Calculated properties

RPBE on rescaled r2SCAN geometries predicts that the N-N pair (N off-centre on a vacant Ni site) in NiSi [Pnma] (MnP type structure, 96-site supercell, 5.44 Å apart, on lattice sites 4.08 Å apart, sharing no host neighbours, each N beside 3 Si and 1 Ni) (remark: not checked against measurements; may include binding to the vacancy beside N; the interaction reaches far, so further shells and periodic images may matter) has an Eb (positive if bound) of 0.113 eV.

PBEsol on rescaled r2SCAN geometries gives the B-H interstitial pair in cubic Mo (molybdenum) [Im-3m] (108-site supercell, 1.91 Å apart, sharing 3 host neighbours, B beside 6 Mo, H beside 4 Mo) (remark: not checked against measurements) an Eb (positive if bound) of -0.115 eV.

RPBE on rescaled r2SCAN geometries gives the Mn-Mn pair (Mn on Ru's site) in Ru [P63/mmc] (96-site supercell, 3.78 Å apart, on lattice sites 3.79 Å apart, sharing 4 host neighbours, parallel moments) (remark: the same calculation in r2SCAN missed its lab check on indium's pairs in Cu and Ag; the functionals find different magnetic states) an Eb (positive if bound) of 0.004 eV.

PBEsol on rescaled r2SCAN geometries predicts that the Co_Cu + B_i defect complex in cubic Cu (copper) [Fm-3m] (108-site supercell, 3.06 Å apart, sharing 3 host neighbours, B beside 6 Cu) (remark: not checked against measurements; the lone B has another site of nearly the same energy) has an Eb (positive if bound) of 0.028 eV.